Computed values

Q: What does ωB97X-D3(BJ) give for gas-phase protolytic ligand exchange between IrF6 and (CH3)2NNH2 forming Ir(CH3N(CH3)NH)F5 and HF?
A: The length of the reacting Ir–F bond in the first reactant is 1.83 Å, the Ir-F Mayer BO (reacting bond, reactant 1) is 0.96, the Hirshfeld atomic charge on iridium in reactant 1 is 0.87 e, the length of the reacting H–N bond in the second reactant is 1.01 Å and the second-reactant Mayer bond order for the H–N bond that undergoes reaction is 0.99.